First-principles data

According to PBEsol ΔSCF on r2SCAN+rVV10 geometries, a Sn atom (bonded to 4 N, and to 3 W of the surface) of intact adsorbed Sn(NMe2)4 on bare W(110) (coverage 0.88 per nm²) (remark: its lab check passed, but had no case like this; its calibration, in a metal, may not carry over; at best metastable, as a reacted form is lower) has a Sn 3d5/2 core-level binding energy relative to E_F (calibrated against one experimental peak) of 485.39 eV.
At the HSE06 ΔSCF level, an added Sn atom (bonded to 5 O at 1.96 to 2.13 Å; 0.5 Å into the amorphous InGaZnO4 from the interface) at Sn on Ga's site with added H (charge +2; 1.1 Å into the amorphous InGaZnO4 from the interface) in a stack of amorphous InGaZnO4 with an amorphous Al2O3 overlayer (remark: atoms' shifts narrowly missed their lab check; one small model of the interface; includes a wider rearrangement of the stack) shows a Sn 3d5/2 core level to amorphous InGaZnO4 VBM energy separation (calibrated to one measured peak) of 485.19 eV.